TM run on tetragonal LiZrPt2 (space group P4/mmm) finished: volume = 15.9 Å³/atom